{"formula": "Ga5ZnRu4", "sg": "No. 123", "xc": "r²SCAN", "density of states within about 0.2 eV of the Fermi level [states/eV per atom]": 0.517, "elastic constant C11 [GPa]": 269.3, "elastic constant C12 [GPa]": 148.6, "elastic constant C13 [GPa]": 129.0, "elastic constant C33 [GPa]": 298.9}
{"formula": "Cr2Ta2Ti2C3", "sg": "No. 12", "xc": "optB88-vdW", "density of states within about 0.2 eV of the Fermi level [states/eV per atom]": 0.438}
{"formula": "Sn2MoNb5", "sg": "No. 115", "case": "-1% isotropic strain within the (001) plane", "xc": "r²SCAN", "density of states within about 0.2 eV of the Fermi level [states/eV per atom]": 0.952, "energy relative to the unstrained cell [meV/atom]": 3.962, "mean in-plane stress, positive in tension [GPa]": -3.596}
{"formula": "Ni2Ge3", "sg": "No. 15", "xc": "LAK", "density of states within about 0.2 eV of the Fermi level [states/eV per atom]": 0.338}
{"formula": "Co7Mo", "sg": "No. 187", "xc": "TM", "density of states within about 0.2 eV of the Fermi level [states/eV per atom]": 0.837, "spin polarisation near the Fermi level [%]": -41.76, "largest spin moment on one atom [μB]": 1.714}
{"formula": "Pd4Ag3Al", "sg": "I4/mmm", "xc": "r2SCAN+SOC", "density of states within about 0.2 eV of the Fermi level [states/eV per atom]": 0.223}
{"formula": "GaNiAgSc", "sg": "No. 186", "xc": "LDA", "density of states within about 0.2 eV of the Fermi level [states/eV per atom]": 0.567}
{"formula": "Cu3Pt", "sg": "No. 129", "case": "+2.4% isotropic strain within the (001) plane", "xc": "MS2", "density of states within about 0.2 eV of the Fermi level [states/eV per atom]": 0.480}